Mg4Bi2N (I4/mmm, no. 139); DFT (PBEsol); second-order elastic constant C33 101.1 GPa; second-order elastic constant C44 7.09 GPa; Poisson's ratio from the Hill-averaged bulk and shear moduli 0.368; polycrystalline longitudinal sound velocity 3.650 km/s; vt (polycrystal) 1.667 km/s; Debye temperature (elastic) 205.5 K
MnFePd2Ni4 (P4/mmm, no. 123); DFT (LDA); net magnetic moment μ 1.19 μ_B/atom
Al3B2As5 (I-4m2, no. 119); B1WC; computed minimum direct band gap 1.376 eV
Si3GeC2 (Cmc2_1, no. 36), -0.5% [100] uniaxial strain; SCAN+rVV10; electron effective mass 0.30 m_e